First-principles data

r²SCAN with HSE06 band edges gives α-Ga₂O₃(0001) with a Be₅Au overlayer (remark: this method failed its lab check) an n-SBH of -0.69 eV and a p-SBH of 5.32 eV.

r²SCAN+rVV10 with HSE06 band edges gives the Pd₃S(111)/cubic SrZrO₃(100) contact (remark: this method failed a lab check: a barrier's change between two metals on one substrate) an n-SBH of 2.58 eV and a p-SBH of 2.27 eV.

a dielectric-dependent hybrid + SOC predicts that the interface of AgSb₀.₇₅Ta₀.₂₅O₃ with YScO₃, pseudomorphic on KTaO₃(001) has a valence-band offset (AgSb0.75Ta0.25O3 minus YScO3) of 0.513 eV, a computed band gap of AgSb0.75Ta0.25O3 of 1.882 eV and a computed band gap of YScO₃ of 6.529 eV.

r²SCAN+rVV10 predicts that I41/amd CaCrO4(110) on Fm-3m SrSe(100) has a work of separation W_sep of 0.48 J m-2, a minimum interfacial distance of 2.49 Å and a dipole potential step across the interface of 0.64 eV.

r²SCAN+rVV10 predicts that ScSi(010)/NiS(112̄0) has a work of separation W_sep of 2.18 J m-2, a minimum interfacial distance of 2.24 Å and a work function of ScSi minus that of NiS of -2.97 eV.

r²SCAN+rVV10 predicts that Cu₃Sn(021)/Sb₂Te₃(0001) (remark: this method failed a lab check: work of separation) has a work of separation W_sep of 0.59 J m-2.

r²SCAN+rVV10 with HSE06 band edges predicts that the Ta₂O₅(100)/MgV₂O₆(001) heterointerface has a valence-band offset (Ta₂O₅ minus MgV₂O₆) of -0.05 eV and a conduction-band offset (Ta₂O₅ minus MgV₂O₆) of 0.65 eV.

r²SCAN+rVV10 with HSE06 band edges predicts that the Cu₁₅Si₄(110)/RuSi(110) contact (remark: this method failed a lab check: a barrier's change between two metals on one substrate) has an n-SBH of 0.45 eV and a p-SBH of 0.25 eV.

r²SCAN with HSE06 band edges predicts that ZnSe(001) with a ScGa overlayer (remark: this method failed its lab check) has an n-SBH of 0.96 eV and a p-SBH of 1.33 eV.

r²SCAN predicts that largely disordered Sr3Nb on amorphous HfSiO4 with 7 O/nm² between them (remark: a learned potential made the glass) has a vacuum WF of the gate electrode with the dielectric removed of 2.708 eV.

r²SCAN predicts that crystalline ReTi on top of ZrO₂ (remark: a learned potential made the glass) has a vacuum WF of the gate electrode with the dielectric removed of 4.412 eV and an unrelaxed Wad of 4.260 J m-2.

r²SCAN with HSE06 band edges gives Zr2Ga on GaN(0001) (remark: this method failed its lab check) an n-SBH of -0.18 eV and a p-SBH of 3.33 eV.

r²SCAN predicts that Ga substituting for Si at the Sc₃Si₅(112̄0)/Si(001) interface (sheet concentration of 0.56×10¹⁴ atoms/cm²) (remark: the reference site may not be converged; an idealized interface; this method failed its lab check) has an interface segregation energy E_seg with respect to bulk Si of -0.91 eV and a bulk-to-interface segregation energy ΔE_seg (Sc₃Si₅ bulk reference) of -0.15 eV.

r²SCAN+rVV10 gives Fm-3m NiSi2(110) on F-43m SiC(110) a minimum interfacial distance of 1.91 Å and a dipole potential step across the interface of -0.55 eV.

r²SCAN+rVV10 predicts that Fd-3m Ge(110) on F-43m GaN(110) has a work of separation W_sep of 1.85 J m-2, a minimum interfacial distance of 1.94 Å and a dipole potential step across the interface of 0.46 eV.

r²SCAN+rVV10 predicts that the NiTe₂–monolayer PtTe₂ interface has a work per unit area to rigidly separate the interface of 0.394 J m-2, an interface distance d of 3.082 Å, a work function Φ of the contact of 4.665 eV and a vacuum-level shift ΔE_vac upon sheet adsorption of -0.166 eV.

a dielectric-dependent hybrid + SOC gives the interface of β-Ga₁.₅In₀.₅O₃ with β-Al₀.₂₅In₀.₅Ga₁.₂₅O₃, pseudomorphic on β-Al₀.₂₅In₀.₅Ga₁.₂₅O₃(010) (remark: this method failed a lab check: barrier for holes) a valence-band offset (β-Ga1.5In0.5O3 minus β-Al0.25In0.5Ga1.25O3) of -0.065 eV.

r²SCAN with HSE06 band edges gives GaN(0001̄) with a CoSi₂ overlayer (remark: this method failed its lab check) an n-SBH of 0.30 eV and a p-SBH of 2.85 eV.

r²SCAN+rVV10 predicts that the CoAl(110)/B-terminated aluminium diboride-structured AlB₂(101̄4) interface has a work of separation W_sep of 3.25 J m-2, a W_adh (upper limit 2 × metal surface energy) of 3.25 J m-2, a wetting angle of 78 ° and an interface spacing of 1.52 Å.

r²SCAN+rVV10 gives Ba₂HfS₄(101)/LiTaO₃(112̄0) a work of separation W_sep of 1.25 J m-2, a minimum interfacial distance of 2.04 Å and a dipole potential step across the interface of -0.80 eV.

r²SCAN+rVV10 with HSE06 band edges gives the PdAs₂(100)/Cu₂CdSiTe₄(001) contact (remark: this method failed a lab check: a barrier's change between two metals on one substrate) an n-SBH of 0.81 eV and a p-SBH of 0.33 eV.

r²SCAN+rVV10 gives bilayer PtTeSe (remark: this method failed a lab check: work of separation) an ideal work of separation of 0.384 J m-2.

r²SCAN+rVV10 gives Ag₂GeO₃(001)/CaF₂(110) a work of separation W_sep of 0.92 J m-2, a minimum interfacial distance of 2.22 Å and a dipole potential step across the interface of 1.91 eV.

r²SCAN predicts that Ge(111) with a TiPt₈ overlayer has an areal energy density of the interface of -0.25 J m-2.